Simulation summary

* gaseous Hf2(C6H15NSi)2(NMe2)4 in the saturated vapor over solid Hf2(C6H15NSi)2(NMe2)4 (C6H15NSi has SMILES CC[Si]([N-2])(CC)CC), molecular solid, P21/c, 2 f.u. per primitive cell, assumed isostructural with the titanium analogue: r2SCAN+rVV10//rev-vdW-DF2 (remark: the same calculation in rev-vdW-DF2 missed its lab check on differences between like compounds; melting and decomposition are ignored) mole fraction (at the temperature where the vapor pressure is 1 Torr) 1
* gaseous Fe2(C4H14NSi2)4 in the saturated vapor over solid Fe2(C4H14NSi2)4 (C4H14NSi2 has SMILES C[SiH](C)[N-][SiH](C)C), molecular crystal, SG P-1, 1 f.u./primitive cell: rev-vdW-DF2 (remark: this method missed its lab check on differences between like compounds; melting and decomposition are ignored; this method overstates metal-organics' vapor pressures, on average over tenfold; the crystal's bond lengths may be wrong, to judge by measurements; this functional's sublimation energies depend on the pseudopotentials) mole fraction (at the temperature where the vapor pressure is 1 Torr) 0.66
* gaseous CdBr2 in the saturated vapor over solid CdBr2, layer structure, SG P63mc, 2 f.u./primitive cell: PBE0-D4//rev-vdW-DF2 (remark: the same calculation in rev-vdW-DF2 missed its lab check on differences between like compounds; melting and decomposition are ignored) mole fraction (at the temperature where the vapor pressure is 1 Torr) 1
* gaseous InC6H16NO in the saturated vapor over solid In2(C2H6NO)2(Et)4 (C2H6NO has SMILES NCC[O-]), molecular crystal, space group P21/c, 2 formula units per primitive cell, hypothetical packing copied from the Al analogue: r2SCAN-D4//rev-vdW-DF2 (remark: the same calculation in rev-vdW-DF2 missed its lab check on differences between like compounds; melting and decomposition are ignored; this method overstates metal-organics' vapor pressures, on average over tenfold) mole fraction (at the temperature where the vapor pressure is 1 Torr) 0.00022
* gaseous Hf2(C8H14NO2)2(OiPr)6 in the saturated vapor over solid Hf2(C8H14NO2)2(OiPr)6 (C8H14NO2 has SMILES COCCN=C(C)C=C(C)[O-]), hypothetical molecular solid isotypic with the zirconium analogue, P-1, Z(primitive) = 1: PBE0-D4//rev-vdW-DF2 (remark: the same calculation in rev-vdW-DF2 missed its lab check on differences between like compounds; melting and decomposition are ignored; this method overstates metal-organics' vapor pressures, on average over tenfold) mole fraction (at the temperature where the vapor pressure is 1 Torr) 0.34